Relaxed structures from a DFT study of P substituting for Si at the coincidence interface of C54 TiSi2(001) with Ti-terminated TiN(111)

They can include metastable forms and reference structures, such as a clean host or a free molecule. Learned potentials proposed many of the starting structures, and made any amorphous part.

A periodic cell (N57PSi83Ti118), relaxed in r2SCAN with the first 59 atoms held:
259
Lattice="11.873 4.1324 0 2.3153 12.3972 0 -0.4881 -0.3071 22.7451" pbc="T T T"
N 1.489 0.721 18.71
N 5.993 2.881 18.668
N 3.136 3.07 18.7
N 7.623 5.269 18.695
N 4.684 5.479 18.718
N 9.222 7.666 18.739
N 3.45 8.088 18.72
N 10.833 10.036 18.676
N 7.937 10.29 18.726
N 2.166 10.709 18.737
N 12.441 12.46 18.709
N 9.554 12.662 18.678
N 6.671 12.865 18.701
N 11.152 15.067 18.676
N 10.489 5.062 18.759
N 1.853 5.725 18.753
N 12.097 7.457 18.769
N 6.315 7.886 18.763
N 5.061 10.464 18.775
Ti 6.109 4.567 19.762
Ti 10.93 11.698 19.77
Ti 0.026 -0.016 19.913
Ti 4.564 2.109 19.883
Ti 1.655 2.391 19.912
Ti 8.968 4.285 19.94
Ti 7.717 6.919 19.888
Ti 4.81 7.104 19.927
Ti 12.232 9.164 19.925
Ti 9.324 9.356 19.869
Ti 3.497 9.743 19.923
Ti 8.077 11.992 19.931
Ti 5.141 12.143 19.874
Ti 12.467 14.15 19.894
Ti 9.672 14.332 19.906
Ti 3.227 4.673 19.955
Ti 10.572 6.721 20.025
Ti 1.941 7.447 19.95
Ti 6.492 9.552 20.028
Si 1.203 1.204 22.134
Si 3.486 2.709 22.093
Si 8.522 5.519 22.101
Si 6.182 6.657 22.086
Si 1.659 9.376 22.079
Si 10.833 9.557 22.088
Si 8.543 10.79 22.101
Si 3.856 11.013 22.117
Si 8.488 13.602 22.071
Si 10.798 15.091 22.109
Si 3.765 5.577 22.229
Si 1.316 6.602 22.236
Ti 6.071 3.892 22.257
Ti 1.279 3.96 22.319
Ti 10.782 3.991 22.339
Ti 3.899 8.213 22.34
Ti 8.494 8.15 22.325
Ti 6.212 12.269 22.303
Ti 10.915 12.4 22.256
Si 10.831 6.714 22.496
Si 6.184 9.599 22.482
Ti 5.419 2.25 1.525
Ti 12.553 14.645 1.533
Si 7.857 3.649 1.592
Si 3.075 3.661 1.628
Si 5.363 4.993 1.605
Ti 7.8 6.373 1.619
Si 3.03 9.097 1.636
Ti 10.178 10.509 1.601
Si 3.061 11.888 1.622
Si 7.843 11.862 1.649
Si 12.604 11.908 1.597
Si 5.348 13.262 1.596
Si 10.11 13.252 1.58
Ti 0.705 2.22 1.718
Si 10.126 5.02 1.691
Ti 3.045 6.377 1.682
Si 5.478 7.756 1.701
Si 10.169 7.766 1.725
Si 7.802 9.107 1.714
Si 12.497 9.115 1.681
Ti 5.39 10.531 1.701
Si 5.486 3.622 3.74
Si 10.215 11.925 3.738
Si 7.727 13.265 3.728
Si 12.484 13.272 3.74
Si 0.648 0.821 3.818
Ti 3.061 2.245 3.756
Si 0.715 3.644 3.796
Si 10.239 3.625 3.775
Si 3.028 4.981 3.788
Si 7.768 4.962 3.788
Ti 5.434 6.348 3.796
Ti 10.185 6.364 3.837
Si 7.838 7.741 3.812
Si 3.08 7.767 3.789
Si 5.402 9.11 3.799
Si 10.15 9.141 3.791
Ti 3.03 10.512 3.778
Ti 7.801 10.516 3.799
Ti 12.55 10.534 3.769
Si 5.445 11.93 3.794
Ti 10.142 14.644 3.752
Si 4.32 1.599 5.873
Si 1.837 2.888 5.897
Si 6.6 2.927 5.92
Ti 4.252 4.308 5.911
Ti 9.011 4.301 5.945
Si 1.886 5.703 5.886
Si 6.669 5.676 5.95
Si 4.201 7.051 5.902
Ti 6.606 8.417 5.924
Ti 11.356 8.428 5.902
Ti 1.846 8.467 5.894
Si 4.252 9.825 5.889
Si 9.01 9.805 5.906
Si 6.567 11.173 5.9
Si 11.319 11.202 5.882
Ti 4.22 12.576 5.928
Ti 8.972 12.583 5.858
Si 11.386 13.984 5.908
Si 11.427 5.677 5.971
Si 8.941 7.024 5.956
Si 13.669 15.324 5.953
Ti 1.896 4.286 7.992
Si 1.802 7.056 7.984
Ti 4.235 8.448 8.014
Si 6.656 9.835 8.03
Si 11.354 9.835 7.985
Si 4.223 11.135 8.001
Si 8.982 11.18 7.969
Ti 6.572 12.596 7.979
Si 9.036 13.931 8
Si 1.968 1.584 8.072
Si 4.221 2.929 8.075
Si 4.247 5.723 8.056
Si 9.038 5.698 8.107
Si 6.536 7.042 8.088
Si 11.315 7.08 8.062
Ti 8.968 8.438 8.093
Si 1.922 9.804 8.074
Ti 11.352 12.569 8.074
Si 11.312 15.295 8.113
Ti 6.604 4.306 8.162
Ti 11.438 4.293 8.192
Si 7.834 11.915 9.944
Si 12.457 8.979 9.963
Ti 0.599 2.154 10.146
Ti 5.596 2.27 10.101
Ti 2.854 6.256 10.094
Ti 10.177 10.492 10.116
Ti 5.436 10.591 10.114
Ti 7.729 6.244 10.178
Si 5.492 7.933 10.201
Si 3.036 8.848 10.245
Ti 12.683 14.8 10.183
Si 2.924 3.494 10.335
Si 7.896 3.55 10.332
Si 10.097 7.845 10.335
Si 7.827 9.101 10.347
Si 5.666 13.328 10.312
Si 5.122 5.148 10.359
Si 10.117 5.094 10.359
P 3.226 11.829 10.353
Si 12.474 12.029 10.362
Si 10.141 13.123 10.352
Ti 12.178 9.122 12.416
Ti 8.091 11.951 12.415
Ti -0.083 0.029 12.531
Ti 4.451 2.157 12.522
Ti 8.995 4.328 12.535
Ti 6.198 4.516 12.54
Ti 3.296 4.791 12.518
Ti 10.589 6.671 12.509
Ti 4.845 7.086 12.479
Ti 1.981 7.425 12.507
Ti 6.419 9.511 12.502
Ti 3.556 9.849 12.485
Ti 5.134 12.152 12.514
Ti 9.693 14.377 12.502
Ti 1.649 2.403 12.581
Ti 9.336 9.309 12.567
Ti 10.945 11.74 12.558
Ti 7.734 6.97 12.662
Ti 12.547 14.089 12.672
N 2.987 1.417 13.725
N 0.119 1.667 13.739
N 4.627 3.825 13.703
N 1.73 4.075 13.668
N 6.223 6.208 13.724
N 3.339 6.446 13.718
N 10.726 8.375 13.71
N 4.934 8.809 13.679
N 2.102 9.052 13.72
N 12.348 10.78 13.681
N 9.436 10.997 13.699
N 6.562 11.213 13.66
N 3.651 11.464 13.72
N 11.037 13.393 13.744
N 8.173 13.605 13.681
N 7.511 3.599 13.761
N 9.109 6.002 13.756
N 7.824 8.632 13.754
N 12.674 15.78 13.764
Ti 1.488 0.707 14.946
Ti 5.979 2.876 14.918
Ti 3.105 3.098 14.944
Ti 4.733 5.492 14.934
Ti 1.839 5.702 14.911
Ti 12.101 7.462 14.931
Ti 3.453 8.109 14.935
Ti 10.842 10.059 14.912
Ti 7.934 10.278 14.928
Ti 5.063 10.49 14.919
Ti 9.557 12.664 14.918
Ti 6.671 12.873 14.909
Ti 10.48 5.061 14.96
Ti 7.604 5.274 14.962
Ti 9.221 7.682 14.974
Ti 6.325 7.889 14.96
Ti 2.199 10.71 14.964
Ti 12.456 12.445 14.952
Ti 11.172 15.055 14.97
N -0.009 -0.009 16.237
N 4.484 2.146 16.198
N 1.605 2.382 16.223
N 8.993 4.34 16.23
N 6.096 4.547 16.206
N 3.215 4.77 16.208
N 10.609 6.725 16.232
N 7.721 6.947 16.234
N 4.83 7.16 16.222
N 1.961 7.375 16.215
N 12.218 9.119 16.21
N 9.329 9.333 16.218
N 6.442 9.547 16.227
N 3.575 9.765 16.229
N 10.94 11.718 16.202
N 8.05 11.939 16.203
N 5.184 12.152 16.213
N 12.568 14.119 16.229
N 9.671 14.326 16.206
Ti 2.984 1.427 17.487
Ti 0.115 1.661 17.526
Ti 7.489 3.608 17.466
Ti 4.591 3.826 17.469
Ti 1.724 4.048 17.514
Ti 9.105 5.999 17.521
Ti 6.206 6.222 17.486
Ti 3.339 6.426 17.503
Ti 10.726 8.388 17.506
Ti 7.816 8.603 17.526
Ti 4.951 8.831 17.529
Ti 2.059 9.043 17.501
Ti 12.335 10.779 17.474
Ti 9.438 10.982 17.462
Ti 6.56 11.205 17.508
Ti 3.684 11.435 17.496
Ti 11.061 13.392 17.474
Ti 8.184 13.603 17.471
Ti 12.686 15.79 17.518

A periodic cell (N57PSi83Ti118), relaxed in r2SCAN with the first 59 atoms held:
259
Lattice="11.873 4.1324 0 2.3153 12.3972 0 -0.4881 -0.3071 22.7451" pbc="T T T"
N 1.489 0.721 18.71
N 5.993 2.881 18.668
N 3.136 3.07 18.7
N 7.623 5.269 18.695
N 4.684 5.479 18.718
N 9.222 7.666 18.739
N 3.45 8.088 18.72
N 10.833 10.036 18.676
N 7.937 10.29 18.726
N 2.166 10.709 18.737
N 12.441 12.46 18.709
N 9.554 12.662 18.678
N 6.671 12.865 18.701
N 11.152 15.067 18.676
N 10.489 5.062 18.759
N 1.853 5.725 18.753
N 12.097 7.457 18.769
N 6.315 7.886 18.763
N 5.061 10.464 18.775
Ti 6.109 4.567 19.762
Ti 10.93 11.698 19.77
Ti 0.026 -0.016 19.913
Ti 4.564 2.109 19.883
Ti 1.655 2.391 19.912
Ti 8.968 4.285 19.94
Ti 7.717 6.919 19.888
Ti 4.81 7.104 19.927
Ti 12.232 9.164 19.925
Ti 9.324 9.356 19.869
Ti 3.497 9.743 19.923
Ti 8.077 11.992 19.931
Ti 5.141 12.143 19.874
Ti 12.467 14.15 19.894
Ti 9.672 14.332 19.906
Ti 3.227 4.673 19.955
Ti 10.572 6.721 20.025
Ti 1.941 7.447 19.95
Ti 6.492 9.552 20.028
Si 1.203 1.204 22.134
Si 3.486 2.709 22.093
Si 8.522 5.519 22.101
Si 6.182 6.657 22.086
Si 1.659 9.376 22.079
Si 10.833 9.557 22.088
Si 8.543 10.79 22.101
Si 3.856 11.013 22.117
Si 8.488 13.602 22.071
Si 10.798 15.091 22.109
Si 3.765 5.577 22.229
Si 1.316 6.602 22.236
Ti 6.071 3.892 22.257
Ti 1.279 3.96 22.319
Ti 10.782 3.991 22.339
Ti 3.899 8.213 22.34
Ti 8.494 8.15 22.325
Ti 6.212 12.269 22.303
Ti 10.915 12.4 22.256
Si 10.831 6.714 22.496
Si 6.184 9.599 22.482
Ti 5.421 2.257 1.523
Ti 12.555 14.652 1.533
Si 3.078 3.667 1.627
Si 7.859 3.657 1.592
Si 5.365 5 1.605
Ti 7.802 6.381 1.62
Si 3.033 9.106 1.637
Ti 10.181 10.515 1.602
Si 3.063 11.895 1.624
Si 7.844 11.87 1.646
Si 12.605 11.914 1.599
Si 5.348 13.27 1.595
Si 10.111 13.263 1.577
Ti 0.706 2.231 1.723
Si 10.129 5.029 1.692
Ti 3.047 6.385 1.682
Si 5.479 7.767 1.704
Si 10.173 7.774 1.726
Si 7.804 9.113 1.714
Si 12.5 9.122 1.686
Ti 5.391 10.54 1.7
Si 5.487 3.631 3.737
Si 10.207 11.938 3.727
Si 7.724 13.277 3.724
Si 12.482 13.281 3.742
Si 0.653 0.829 3.817
Ti 3.058 2.255 3.755
Si 10.238 3.635 3.772
Si 0.71 3.655 3.811
Si 3.03 4.984 3.781
Si 7.768 4.971 3.787
Ti 5.435 6.358 3.796
Ti 10.182 6.375 3.838
Si 3.079 7.777 3.79
Si 7.839 7.751 3.812
Si 5.396 9.125 3.801
Si 10.149 9.145 3.798
Ti 3.029 10.519 3.781
Ti 7.798 10.526 3.795
Ti 12.549 10.543 3.773
Si 5.44 11.942 3.793
Ti 10.143 14.654 3.752
Si 4.318 1.613 5.868
Si 1.844 2.9 5.9
Si 6.601 2.943 5.917
Ti 4.258 4.322 5.907
Ti 9.013 4.319 5.944
Si 1.926 5.728 5.873
Si 4.206 7.066 5.901
Ti 6.604 8.428 5.92
Ti 1.843 8.479 5.897
Ti 11.36 8.475 5.946
Si 4.252 9.849 5.903
Si 9 9.833 5.894
Si 6.562 11.188 5.894
Si 11.3 11.236 5.862
Ti 4.222 12.587 5.937
Ti 8.973 12.602 5.853
Si 11.39 14.005 5.915
Si 13.668 15.338 5.948
Si 6.675 5.695 5.95
Si 11.434 5.684 5.954
Si 8.945 7.046 5.962
Ti 1.865 4.316 7.981
Si 11.304 7.019 8.038
Si 1.825 7.078 7.983
Ti 4.242 8.457 8.01
Si 6.655 9.84 8.012
P 11.397 9.85 8.006
Si 8.918 11.224 7.962
Ti 6.575 12.613 7.973
Si 9.031 13.951 7.999
Si 1.936 1.566 8.1
Si 4.221 2.949 8.064
Si 4.256 5.734 8.056
Si 9.036 5.71 8.116
Si 6.56 7.061 8.095
Ti 9.027 8.483 8.091
Si 1.915 9.841 8.084
Si 4.204 11.17 8.063
Ti 11.351 12.551 8.073
Si 11.293 15.313 8.102
Ti 6.602 4.321 8.158
Ti 11.417 4.31 8.164
Si 12.522 9.049 9.974
Si 7.811 11.954 9.954
Ti 0.583 2.269 10.135
Ti 5.566 2.267 10.096
Ti 2.898 6.331 10.096
Ti 10.195 10.497 10.059
Ti 5.509 10.567 10.117
Ti 7.748 6.258 10.185
Si 5.479 7.925 10.203
Si 3.03 8.966 10.203
Ti 12.597 14.78 10.179
Si 2.955 3.514 10.306
Si 7.86 3.57 10.328
Si 7.839 9.121 10.339
Si 3.303 11.826 10.343
Si 10.13 13.126 10.334
Si 5.584 13.325 10.3
Si 10.178 5.064 10.366
Si 5.134 5.153 10.36
Si 10.111 7.86 10.354
Si 12.495 12.036 10.368
Ti 12.162 9.11 12.412
Ti 8.092 11.94 12.413
Ti 4.448 2.149 12.522
Ti 8.992 4.327 12.53
Ti 6.195 4.512 12.544
Ti 3.289 4.787 12.507
Ti 10.587 6.668 12.511
Ti 4.851 7.081 12.487
Ti 1.981 7.422 12.517
Ti 6.432 9.497 12.51
Ti 3.564 9.856 12.482
Ti 10.947 11.741 12.547
Ti 5.136 12.139 12.522
Ti 9.695 14.376 12.493
Ti -0.087 0.024 12.555
Ti 1.649 2.389 12.561
Ti 9.339 9.306 12.564
Ti 7.735 6.962 12.667
Ti 12.555 14.091 12.67
N 2.985 1.411 13.724
N 0.121 1.663 13.736
N 4.623 3.82 13.697
N 1.728 4.066 13.661
N 6.223 6.201 13.727
N 3.341 6.44 13.716
N 10.724 8.372 13.713
N 4.939 8.804 13.682
N 2.108 9.05 13.717
N 12.347 10.775 13.674
N 9.441 10.995 13.694
N 6.567 11.204 13.666
N 3.655 11.459 13.736
N 11.04 13.391 13.738
N 8.174 13.6 13.676
N 7.512 3.594 13.758
N 9.109 5.997 13.759
N 7.831 8.626 13.757
N 12.672 15.779 13.766
Ti 1.491 0.705 14.949
Ti 5.979 2.871 14.915
Ti 3.106 3.095 14.938
Ti 4.731 5.487 14.935
Ti 1.838 5.699 14.907
Ti 12.102 7.457 14.928
Ti 3.453 8.105 14.935
Ti 10.846 10.06 14.912
Ti 7.937 10.274 14.929
Ti 5.067 10.482 14.923
Ti 12.458 12.442 14.949
Ti 9.559 12.663 14.913
Ti 6.675 12.868 14.908
Ti 10.479 5.059 14.966
Ti 7.603 5.269 14.963
Ti 9.224 7.679 14.976
Ti 6.328 7.883 14.963
Ti 2.199 10.703 14.967
Ti 11.174 15.054 14.968
N -0.008 -0.012 16.239
N 4.483 2.143 16.196
N 1.605 2.38 16.222
N 8.992 4.337 16.231
N 6.095 4.544 16.206
N 3.214 4.767 16.206
N 10.611 6.723 16.234
N 7.722 6.944 16.236
N 4.83 7.157 16.222
N 1.961 7.372 16.214
N 12.219 9.117 16.208
N 9.331 9.331 16.218
N 6.444 9.545 16.228
N 3.577 9.762 16.23
N 10.94 11.717 16.2
N 8.052 11.938 16.202
N 5.186 12.149 16.213
N 12.568 14.117 16.229
N 9.671 14.323 16.204
Ti 2.984 1.427 17.487
Ti 0.115 1.661 17.527
Ti 7.489 3.607 17.466
Ti 4.591 3.824 17.468
Ti 1.724 4.047 17.512
Ti 9.105 5.998 17.522
Ti 6.206 6.22 17.487
Ti 3.338 6.424 17.502
Ti 10.726 8.387 17.506
Ti 7.817 8.602 17.526
Ti 4.951 8.83 17.53
Ti 2.059 9.041 17.501
Ti 12.335 10.778 17.473
Ti 9.438 10.982 17.461
Ti 6.561 11.204 17.509
Ti 3.685 11.434 17.497
Ti 11.061 13.391 17.473
Ti 8.184 13.602 17.47
Ti 12.685 15.789 17.52

A slab (N57PSi83Ti118, net moment 8.4 μB), relaxed in r2SCAN with the first 59 atoms held:
259
Lattice="11.873 4.1324 0 2.3153 12.3972 0 0 0 33.44" pbc="T T F"
N 5.993 2.881 12.629
N 10.833 10.036 12.637
N 9.554 12.662 12.638
N 11.152 15.067 12.637
N 1.489 0.721 12.671
N 3.136 3.07 12.661
N 10.489 5.062 12.72
N 7.623 5.269 12.656
N 4.684 5.479 12.679
N 1.853 5.725 12.714
N 12.097 7.457 12.729
N 9.222 7.666 12.7
N 6.315 7.886 12.724
N 3.45 8.088 12.681
N 7.937 10.29 12.687
N 5.061 10.464 12.736
N 2.166 10.709 12.698
N 12.441 12.46 12.67
N 6.671 12.865 12.661
Ti 6.109 4.567 13.722
Ti 10.93 11.698 13.731
Ti 4.564 2.109 13.843
Ti 7.717 6.919 13.849
Ti 9.324 9.356 13.83
Ti 5.141 12.143 13.834
Ti 1.655 2.391 13.873
Ti 8.968 4.285 13.901
Ti 3.227 4.673 13.916
Ti 4.81 7.104 13.888
Ti 1.941 7.447 13.91
Ti 12.232 9.164 13.885
Ti 3.497 9.743 13.884
Ti 8.077 11.992 13.892
Ti 2.341 12.381 13.874
Ti 12.467 14.15 13.855
Ti 9.672 14.332 13.866
Ti 10.572 6.721 13.986
Ti 6.492 9.552 13.988
Si 6.182 6.657 16.047
Si 10.833 9.557 16.049
Si 13.532 13.508 16.039
Si 8.488 13.602 16.032
Si 1.203 1.204 16.094
Si 3.486 2.709 16.054
Si 8.522 5.519 16.061
Si 8.543 10.79 16.062
Si 3.856 11.013 16.078
Si 10.798 15.091 16.07
Ti 6.071 3.892 16.218
Si 3.765 5.577 16.19
Si 1.316 6.602 16.196
Ti 10.915 12.4 16.217
Ti 1.279 3.96 16.28
Ti 10.782 3.991 16.3
Ti 3.899 8.213 16.301
Ti 8.494 8.15 16.286
Ti 6.212 12.269 16.264
Si 6.184 9.599 16.443
Si 10.831 6.714 16.457
P 12.267 7.525 4.706
Ti 4.487 2.152 6.507
Ti 1.601 2.365 6.494
Ti 8.991 4.335 6.508
Ti 6.101 4.553 6.507
Ti 3.211 4.761 6.488
Ti 10.616 6.729 6.479
Ti 7.725 6.941 6.513
Ti 4.838 7.155 6.511
Ti 1.953 7.377 6.516
Ti 12.206 9.113 6.494
Ti 9.332 9.332 6.511
Ti 6.455 9.55 6.511
Ti 3.573 9.77 6.514
Ti 10.95 11.727 6.512
Ti 8.069 11.935 6.51
Ti 5.19 12.156 6.525
Ti 2.312 12.375 6.511
Ti 12.572 14.12 6.507
Ti 9.687 14.338 6.494
N 3.009 1.416 7.677
N 7.485 3.61 7.661
N 4.596 3.826 7.659
N 1.721 4.04 7.673
N 11.98 5.779 7.666
N 9.096 5.994 7.667
N 6.219 6.217 7.672
N 3.335 6.43 7.665
N 10.713 8.385 7.665
N 7.837 8.604 7.673
N 4.955 8.822 7.673
N 2.077 9.045 7.676
N 12.334 10.806 7.677
N 9.449 10.994 7.672
N 6.57 11.211 7.677
N 3.69 11.434 7.68
N 11.067 13.397 7.664
N 8.184 13.606 7.664
N 12.688 15.789 7.67
Ti 1.491 0.705 8.906
Ti 5.985 2.879 8.883
Ti 3.108 3.091 8.898
Ti 10.481 5.061 8.907
Ti 7.603 5.277 8.893
Ti 4.713 5.489 8.89
Ti 1.841 5.715 8.906
Ti 12.098 7.446 8.897
Ti 9.217 7.66 8.906
Ti 6.333 7.882 8.91
Ti 3.457 8.1 8.909
Ti 10.835 10.055 8.896
Ti 7.949 10.266 8.906
Ti 5.069 10.485 8.912
Ti 2.191 10.714 8.905
Ti 12.447 12.455 8.894
Ti 9.568 12.667 8.888
Ti 6.686 12.877 8.899
Ti 11.181 15.065 8.894
N 4.486 2.15 10.165
N 1.604 2.375 10.186
N 8.988 4.338 10.173
N 6.099 4.553 10.159
N 3.211 4.765 10.174
N 10.603 6.72 10.188
N 7.723 6.939 10.185
N 4.83 7.16 10.184
N 1.955 7.379 10.179
N 12.216 9.11 10.183
N 9.333 9.318 10.182
N 6.448 9.541 10.195
N 3.571 9.765 10.192
N 10.948 11.721 10.167
N 8.061 11.934 10.174
N 5.185 12.152 10.184
N 12.565 14.128 10.175
N 9.678 14.333 10.157
N 14.18 16.518 10.188
Ti 7.493 3.609 11.426
Ti 4.592 3.827 11.43
Ti 6.207 6.224 11.442
Ti 12.336 10.778 11.444
Ti 9.439 10.983 11.43
Ti 11.062 13.398 11.43
Ti 8.186 13.605 11.438
Ti 2.983 1.427 11.452
Ti 1.723 4.044 11.479
Ti 11.985 5.788 11.486
Ti 9.106 5.996 11.475
Ti 3.337 6.425 11.471
Ti 10.723 8.378 11.47
Ti 7.821 8.599 11.483
Ti 4.953 8.828 11.499
Ti 2.057 9.044 11.458
Ti 6.564 11.203 11.479
Ti 3.681 11.437 11.46
Ti 12.684 15.792 11.472
Ti 4.929 1.938 18.234
Ti 12.067 14.338 18.24
Si 7.365 3.339 18.288
Si 2.591 3.354 18.34
Si 4.875 4.688 18.304
Ti 7.313 6.075 18.314
Si 2.537 8.794 18.341
Ti 9.693 10.209 18.315
Si 2.577 11.589 18.329
Si 12.119 11.6 18.313
Si 9.618 12.94 18.293
Si 4.855 12.962 18.306
Si 9.641 4.722 18.382
Ti 2.561 6.075 18.393
Ti 12.091 6.055 18.425
Si 4.996 7.461 18.4
Si 9.687 7.474 18.43
Si 7.316 8.816 18.422
Si 12.011 8.817 18.398
Ti 4.9 10.23 18.408
Si 7.357 11.559 18.363
Si 4.986 3.319 20.426
Si 7.274 4.664 20.449
Si 7.243 12.959 20.445
Ti 9.661 14.336 20.438
Si 12.069 15.715 20.448
Si 0.163 0.522 20.515
Ti 2.572 1.941 20.485
Si 2.527 4.681 20.503
Ti 4.927 6.056 20.486
Ti 9.69 6.066 20.526
Si 7.333 7.445 20.501
Si 2.589 7.47 20.508
Si 12.093 7.476 20.514
Si 4.899 8.808 20.506
Si 9.655 8.842 20.512
Ti 2.553 10.203 20.487
Ti 7.307 10.217 20.521
Ti 12.059 10.23 20.502
Si 4.959 11.628 20.506
Si 9.733 11.618 20.469
Si 12.006 12.959 20.451
Si 6.117 2.61 22.549
Si 1.361 2.632 22.638
Ti 3.775 4.003 22.6
Ti 8.512 4.005 22.577
Si 1.407 5.386 22.631
Si 6.168 5.402 22.568
Si 10.933 5.4 22.637
Si 3.71 6.748 22.632
Si 8.478 6.772 22.627
Ti 6.122 8.145 22.618
Ti 10.877 8.143 22.626
Si 3.761 9.513 22.627
Si 8.525 9.524 22.631
Si 6.062 10.89 22.624
Si 10.823 10.868 22.65
Ti 3.721 12.271 22.625
Ti 8.471 12.266 22.593
Ti 13.219 12.268 22.625
Si 6.124 13.649 22.606
Si 10.878 13.66 22.596
Si 13.183 15.027 22.599
Si 1.408 1.263 24.742
Si 3.722 2.63 24.738
Ti 6.13 4.002 24.674
Si 8.511 5.397 24.705
Si 6.118 6.733 24.718
Si 6.144 9.528 24.744
Si 3.704 10.879 24.745
Si 8.52 10.875 24.738
Si 8.482 13.676 24.704
Si 13.244 13.693 24.721
Si 10.783 15.043 24.721
Ti 1.375 4.013 24.809
Ti 10.888 4.005 24.78
Si 3.799 5.372 24.756
Si 1.344 6.731 24.788
Si 10.855 6.776 24.789
Ti 3.734 8.14 24.811
Ti 8.495 8.134 24.795
Si 10.926 9.505 24.777
Ti 6.116 12.265 24.796
Ti 10.874 12.305 24.801
Ti 4.927 1.907 26.848
Si 9.582 4.826 26.806
Si 5.067 7.356 26.843
Si 4.795 13.009 26.845
Si 9.53 13.093 26.838
Ti 11.988 14.395 26.822
Si 2.687 3.322 26.858
Si 7.3 3.363 26.853
Si 4.998 4.611 26.869
Ti 12.086 6.032 26.868
Ti 2.661 6.116 26.87
Ti 7.327 6.07 26.858
Si 9.917 7.524 26.895
Si 7.156 8.843 26.861
Si 2.304 8.888 26.86
Ti 4.926 10.21 26.859
Ti 9.773 10.199 26.857
Si 12.177 11.42 26.912
Si 7.5 11.492 26.874
Si 2.671 11.551 26.872
